Within DFT (r2SCAN), rhombohedral Ag$_6$SbAsS$_6$ [R3] is found to have an electrons per atom (filled shells, Ag 4d) of 9.8, a band centre from the valence band top (filled shells, Ag 4d) of -3.89 eV, an electrons per atom (filled shells, Sb 5s) of 1.8, a band centre from the valence band top (filled shells, Sb 5s) of -9.06 eV, an electrons per atom (filled shells, Sb 5p) of 2.5 and an electrons per atom (filled shells, As 4s) of 1.8.
triclinic Cr$_4$OF$_{11}$ [P1] was studied in r²SCAN+U, where its electrons per atom (filled shells, Cr 3d) equals 3.8, its band centre from the valence band top (filled shells, Cr 3d) equals -2.76 eV, its electrons per atom (filled shells, O 2p) equals 4.6, its band centre from the valence band top (filled shells, O 2p) equals -3.35 eV, its electrons per atom (filled shells, F 2p) equals 5.6 and its band centre from the valence band top (filled shells, F 2p) equals -4.23 eV.
Within r²SCAN+U, cubic Ba$_2$MnTeO$_6$ [Fm$\bar{3}$m] is found to have an electrons per atom (filled shells, Ba 5p) of 5.9, a band centre from the valence band top (filled shells, Ba 5p) of -11.49 eV, an electrons per atom (filled shells, Mn 3d) of 5.2, a band centre from the valence band top (filled shells, Mn 3d) of -2.64 eV, an electrons per atom (filled shells, Te 5s) of 0.7 and a band centre from the valence band top (filled shells, Te 5s) of -10.30 eV.
Within DFT (r2SCAN), orthorhombic Fe$_3$NiB$_2$ [Fmm2] is found to have an electrons per atom (filled shells, Fe 3d) of 6.7, a band centre from the Fermi level (filled shells, Fe 3d) of -2.99 eV, an electrons per atom (filled shells, Ni 3d) of 8.7, a band centre from the Fermi level (filled shells, Ni 3d) of -2.78 eV, an electrons per atom (filled shells, B 2p) of 2.8 and a band centre from the Fermi level (filled shells, B 2p) of -5.22 eV.
tetragonal Fe$_2$WSi [P4/mmm] was studied in DFT (r2SCAN), where its electrons per atom (filled shells, Fe 3d) equals 6.9, its band centre from the Fermi level (filled shells, Fe 3d) equals -2.63 eV, its electrons per atom (filled shells, W 5d) equals 5.1, its band centre from the Fermi level (filled shells, W 5d) equals -3.02 eV, its electrons per atom (filled shells, Si 3p) equals 3.0 and its band centre from the Fermi level (filled shells, Si 3p) equals -5.02 eV.
orthorhombic W$_3$MnB$_4$ [Pmm2] was studied in DFT (r2SCAN), where its electrons per atom (filled shells, W 5d) equals 4.9, its band centre from the Fermi level (filled shells, W 5d) equals -4.25 eV, its electrons per atom (filled shells, Mn 3d) equals 5.7, its band centre from the Fermi level (filled shells, Mn 3d) equals -2.99 eV, its electrons per atom (filled shells, B 2p) equals 2.6 and its band centre from the Fermi level (filled shells, B 2p) equals -5.91 eV.
monoclinic Ag$_3$Ga$_8$Al$_2$ [C2/m] was studied in DFT (r2SCAN), where its electrons per atom (filled shells, Ag 4d) equals 9.7, its band centre from the Fermi level (filled shells, Ag 4d) equals -5.53 eV, its electrons per atom (filled shells, Ga 4s) equals 1.2, its band centre from the Fermi level (filled shells, Ga 4s) equals -6.12 eV, its electrons per atom (filled shells, Ga 4p) equals 2.1 and its band centre from the Fermi level (filled shells, Ga 4p) equals -3.91 eV.
Within r²SCAN+rVV10, TlSrI₃ [Cmcm] is found to have an electrons per atom (filled shells, Tl 6s) of 2.0, a band centre from the valence band top (filled shells, Tl 6s) of -3.69 eV, an electrons per atom (filled shells, Tl 6p) of 0.9, an electrons per atom (filled shells, I 5p) of 5.6 and a band centre from the valence band top (filled shells, I 5p) of -1.12 eV.